Computed values

Task: estimate the r2SCAN+rVV10 result for a Cl atom (bonded to Si; Cl-Si 2.14 Å; one of 2 alike) of intact adsorbed SiHCl3 on amorphous InGaZnO4 with 6.9 OH groups/nm² (at a coverage of 0.86/nm²) (remark: one small patch, and a learned potential made the glass; the surface is metastable, as it has a lower form; at best metastable, as a reacted form is lower; a bond of the surface opens).
Answer: vertical position with respect to the top non-H surface atom prior to adsorption -1.0 Å

Task: estimate the r2SCAN + T-matrix and Boltzmann transport result for a P-on-Al substitution in alpha-aluminum(III) oxide (R-3c) (1E20 defects/cm3 of charge -2, P relaxes away from the ideal site, no phonon scattering by carriers, direction-averaged) (remark: this method missed its lab check on dopants that give free carriers; the defect's scattering is probably a little low).
Answer: lattice thermal conductivity at 300 K with defect scattering from force-constant changes only 27.1 W/(m K)

Q: What does HSE06-D3(BJ)//r2SCAN+rVV10 give for a neutral Al atom on Si's site in H-covered (0001) surface of 4H-SiC (0.98 nm² surface cell) (remark: r2SCAN+rVV10 missed its lab check)?
A: The segregation energy from the fifth atomic layer to the top atomic layer (negative if favourable) is 0.40 eV, the segregation energy from the fifth to the third atomic layer (negative if favorable) is 0.02 eV and the segregation energy from the fifth atomic layer to the top atomic layer, with that site's H gone to the gas as ½ H2 (negative if favourable) is -1.12 eV.

Q: What does GGA-PBEsol give for an atomic O adsorbate on the (111)-oriented surface of Rh (elemental rhodium) (Fm-3m) (unreconstructed stepped (332) surface, 12.3 Å wide terraces, close-packed B steps with triangular microfacets, O adsorbed in fcc hollows at the terrace center every 8.0 Å parallel to the step, each bound to 3 terrace Rh)?
A: The Δz above the unrelaxed top layer of the terrace is 1.23 Å and the d_min(O-Rh) is 1.98 Å.

Task: estimate the r²SCAN result for an O atom (bonded to 3 In; 3.95 Å from the defect) at interstitial H (charge +1; as a hydroxyl; nearest metals In at 2.6 Å, In at 2.7 Å, In at 2.8 Å, Ga at 3.0 Å and In at 3.2 Å) in amorphous In-Ga-Zn oxide (In:Ga:Zn = 10:1:1) (remark: not checked against measurements; a learned potential made the glass; without the cell's charged background, about 0.2 eV higher per unit of positive charge; with the core hole its sign may differ).
Answer: initial-state O 1s binding energy relative to the average for oxygen in the defect-free film -0.57 eV and O 1s BE shift (initial state only, same atom, defective minus pristine) 0.28 eV

Task: estimate the r2SCAN+rVV10 result for the etch step (*O)(*Si)(*SiH)SiH + F2(g) → (*O)(*SiH)SiHF + *SiF (F2 breaking the Si-Si back bond; O inserted in one of its back bonds) on (2×1)-reconstructed Si(100) surface with each dimer atom capped by a single H (1.18 nm² surface cell) (remark: its k-points omit Γ, so the gap may be too wide).
Answer: E_HOMO − E_vac of the slab before reaction -5.34 eV, energy of the lowest unoccupied state of the initial slab, referenced to vacuum -3.49 eV, top of the slab's occupied states relative to vacuum at the end of the step, with any evolved gas removed -5.47 eV and lowest unoccupied energy level of the slab relative to vacuum after the reaction step and removal of any gaseous product -3.62 eV

Q: What does HSE06 ΔSCF on r2SCAN+rVV10 geometries give for a C atom (in C6H19HfN4; bonded to 3 H and N; one of 2 alike) of the adsorbed product of the step N-Hf(NEtMe)3* + N2H4 → N-Hf(NEtMe)2(NHNH2)* + HNEtMe (earlier: Hf(NEtMe)4 binds at N-H and loses NEtMe as HNEtMe) on (0001)-oriented β-Si3N4 with surface concentrations of 6.0 × 10¹⁴ NH2/cm² and 6.0 × 10¹⁴ NH/cm² (at a coverage of 0.67/nm²) (remark: not checked against measurements; the product may have lower forms)?
A: The XPS chemical shift of C 1s referenced to C bonded to 3 H and one N in TEMAHf vapor is -1.40 eV.

Task: estimate the HSE06 ΔSCF on r2SCAN geometries result for Ge on Al's site in wurtzite AlN (P63mc) (charge -1, atom: Al with 5 N at 1.95 to 2.05 Å, 4.7 Å from the defect) (remark: such values missed their lab check, which had only other elements).
Answer: binding-energy shift of the Al 2p photoemission peak from its position in the defect-free material -0.77 eV

Q: What does HSE06 ΔSCF on r2SCAN+rVV10 geometries give for a C atom (in C7H20NSi, which has no bond to the surface; bonded to 3 H and C; one of 2 alike) of reacted SiMe3(NEt2) (turned into C7H20NSi (with H from the slab, with no bond to the surface)) on amorphous SiO2 with 4.1 OH groups/nm² (at a coverage of 0.69/nm²) (remark: its lab check passed, but had no case like this; one small patch, and a learned potential made the glass; the surface is metastable, as it has a lower form; other products may be lower)?
A: The C 1s core-level binding energy (CLBE, from the surface's pre-adsorption vacuum level, aligned to one measured peak) is 291.07 eV.

Task: estimate the B3LYP-D4/C-PCM result for the second intermediate in the aqueous cleavage of the In-P bond of In(OH)2(H2O)-PH2 (a cluster model of InP) by acetic acid (3 further explicit waters, etchant at 1 mol/L, a path on which the metal first binds the new group; at this point: with the bond whole and a new group other than water on the metal).
Answer: d(In–P) for the bond to the leaving group 2.726 Å

Q: What does LDA on r2SCAN geometries give for the (0001) intrinsic stacking fault with ...ABABCACA... stacking in ZnO (zinc monoxide) (P63mc) (εzz = +3% (z ∥ plane normal), enthalpy at the corresponding fixed σzz) (remark: not checked against measurements)?
A: The fault energy per unit area is 41.9 mJ/m².

Task: estimate the harmonic transition-state theory on RPBE//rev-vdW-DF2 result for the reaction cod* → cyclo[CCH2CH2CHCHCH2CH2CH]* + H* on Al-terminated θ-CuAl2(001) (cod: 1,5-cyclooctadiene).
Answer: log10 kf(200 °C) in s⁻¹ -4.7, log10 kf(300 °C) in s⁻¹ -1.8, log10 kf(400 °C) in s⁻¹ 0.3, base-10 logarithm of the per-site reverse rate constant in s⁻¹ at 300 °C and unit coverages 1.0 and log10 γ at 300 °C, γ = reaction probability per gas-surface collision -17.3

Task: estimate the PBE0-D3(BJ)//ωB97X-D3(BJ) result for the reaction CFBr2(g) → CBr2(g) + F(g) (remark: not checked against measurements).
Answer: bond dissociation energy (BDE) at 0 K 4.37 eV

Task: estimate the HSE06-D3(BJ) on r2SCAN+rVV10 geometries result for a 5-layer stack of WSe2 in AbA BcB CaC AcA CaC stacking (sites lettered from the bottom, anions in capitals) (remark: not checked against measurements).
Answer: change in electrostatic potential from the bottom vacuum to the top vacuum -91.0 mV and OOP 2D polarization (positive when pointing up) -0.806 pC/m

Task: estimate the transition-state theory on r2SCAN+rVV10 result for tricarbonyl(trimethylenemethane)ruthenium adsorbed on a full inhibitor layer of acetylacetone (enol) (bound by Hacac → C5H7O2* + ½ H2; 2.7 per nm²) on clean Cu(111) (10 Pa gas pressure, 1.48 nm² cell) (remark: not checked against measurements; it binds more strongly between the inhibitors; rates may be too high at low temperature; with estimated vibrations).
Answer: lg θeq for molecular adsorption at 250 °C, with no reactions considered -10.6

Q: What does PBEsol ΔSCF on r2SCAN+rVV10 geometries give for a Cl atom (in Cl3Hf; bonded to Hf, and to Hf of the surface; Cl-Hf 2.50 Å, Cl-surface Hf 2.69 Å) of the adsorbed product of the step O-H* + HfCl4 → O-HfCl3* + HCl on hydroxylated monoclinic HfO2(-111), with 2.3 terminal OH and 2.3 bridging OH per nm² (coverage 0.76 per nm²) (remark: not checked against measurements; the product may have lower forms)?
A: The Cl 2p3/2 XPS chemical shift referenced to the Cl atom bonded to Hf in the free HfCl4 molecule is -2.21 eV.

Task: estimate the r²SCAN result for a Ga atom (bonded to 5 O; 2.51 Å from the defect) at interstitial H (charge -1; as a hydroxyl; nearest metals Ga at 2.5 Å, In at 2.6 Å, In at 2.8 Å, In at 2.9 Å and In at 3.0 Å) in amorphous ternary oxide containing indium and gallium in a mole ratio of 1 to 1 (remark: such values missed their lab check; a learned potential made the glass; metals trap two of the electrons, and in HSE06 such forms are almost never as stable as charge +1; includes a lasting rearrangement of the glass).
Answer: ⁷¹Ga quadrupole coupling constant (C_Q) -16.1 MHz and quadrupole asymmetry parameter η 0.44

Q: What does B3LYP-D4/C-PCM give for the second intermediate in the aqueous cleavage of the Ga-P bond of Ga(OH)2(H2O)-PH2 (a cluster model of GaP) by HF (4 further explicit waters, etchant at 1 mol/L, a path on which the metal first binds the new group; at this point: with the bond whole and a new group other than water on the metal)?
A: The d(Ga–P) for the bond to the leaving group is 2.712 Å, the new-bond length d(Ga–F) is 1.842 Å and the bond angle between the newly attached and departing groups is 83 degrees.

Q: What does r2SCAN+rVV10 give for an isolated slab with 12 metal-atom layers built from bulk non-polar Pbcn Hf0.5Zr0.5O2 in the (101) orientation (indices in the a, b, c = 4.9, 5.7, 5.2 Å setting, Hf/Zr alternating plane by plane, adsorbate-free) (remark: not checked against measurements)?
A: The mean bond distance from O to its 2 nearest-neighbor cations at the surface where the vacuum level is lower is 2.02 Å, the mean net Bader charge of O with 2 nearest-neighbor cations at the face with the lower E_vac is -1.26 e, the mean bond distance from O to its 3 nearest-neighbor cations at the surface where the vacuum level is lower is 2.13 Å and the mean net Bader charge of O with 3 nearest-neighbor cations at the face with the lower E_vac is -1.32 e.

Task: estimate the r2SCAN + Landauer transport result for the fcc Cu(111) / Al-terminated θ-CuAl2(110) junction (stacking from bottom to top, 4:1 coincidence cell, strain ≤ 2.7%, close-packed rows rotated by 28° from one crystal to the next) (remark: this method missed its lab check on sharp joins of pure metals; an idealized interface; may not be converged).
Answer: Sharvin-corrected specific resistance 0.706 fΩ m², mean electron reflection probability for incidence from the lower Cu 47.8 %, mean backscattering probability for electrons from the upper CuAl2 34.9 % and G/A (Landauer) 0.5858 ×10¹⁵ S/m²

Q: What does r²SCAN give for monoclinic HfO2, space group P21/c, doped with yttrium (6.25% of cation sites) and containing 1.56% compensating oxygen vacancies (zero external stress, random alloy modelled by one Hf30Y2O63 SQS)?
A: The shortest pseudocubic lattice parameter is 5.135 Å, the pseudocubic lattice parameter bpc, with apc ≤ bpc ≤ cpc is 5.198 Å and the max(apc, bpc, cpc) is 5.308 Å.

Q: What does transition-state theory on r2SCAN+rVV10 give for the reaction Hf(OtBu)4 → C16H35HfO4* + H* (by C-H scission; Hf(OtBu)4 = tetrakis(tert-butoxo)hafnium) at a full inhibitor layer of 3-hexyne (bound by hexyne → C6H9* + ½ H2; 3.2 per nm²) on clean Ru(0001) (10 Pa gas pressure, 1.57 nm² cell) (remark: not checked against measurements; an unconfirmed saddle; the inhibitors move aside, over an unknown barrier; with estimated vibrations)?
A: The Arrhenius activation energy referenced to the adsorbed state at 250 °C is 2.16 eV, the log₁₀ of the Arrhenius prefactor for the surface reaction starting from the adsorbed state, in s⁻¹, at 250 °C is 11.4, the log10 k_fwd (k_fwd in s⁻¹, adsorbed reactant) at 250 °C is -9.4, the common logarithm of the rate coefficient for the reverse process (per second) at 250 °C is 4.0 and the base-10 logarithm of the reactive sticking coefficient, 250 °C is -21.5.

Task: estimate the r2SCAN ΔSCF on r2SCAN+rVV10 geometries result for a Si atom (in C3H9Si; bonded to 3 C, and to Ta of the surface) of reacted SiMe3Cl (split into C3H9Si (on Ta) and Cl (on Ta)) on clean, distorted cubic TaN(100) surface (at a coverage of 0.65/nm²) (remark: not checked against measurements; the thin slab distorts; the surface is metastable, as it has a lower form; the slab is probably too thin, so it may be 0.4 eV off; other products may be lower).
Answer: Si 2p3/2 core-level shift (CLS) referenced to Si with 3 C and one Cl as neighbors in the free chlorotrimethylsilane molecule, with the adsorbate-free substrate's work function added -4.23 eV, initial-state part of the Si 2p3/2 shift (relative to Si bonded to 3 C and Cl in gaseous SiMe3Cl, after adding the adsorbate-free surface's work function) -1.80 eV and final-state (screening) part of the Si 2p3/2 shift (relative to Si bonded to 3 C and Cl in gaseous SiMe3Cl, after adding the adsorbate-free surface's work function) -2.43 eV

Task: estimate the r²SCAN result for interstitial oxygen in amorphous indium gallium zinc oxide (In:Ga:Zn = 2:1:2) (Fermi energy at the conduction band edge, ½O2 reference, site relaxing to an O–O peroxide dimer in the 0 charge state, with Zn at 1.95 Å and In at 2.14 Å on one end, two In at 2.17 and 2.34 Å on the other) (remark: a learned potential made the glass; not checked against measurements, and a related check on crystals missed; one site in one model).
Answer: formation energy in charge state 0 0.80 eV and formation energy in charge state -2 -0.11 eV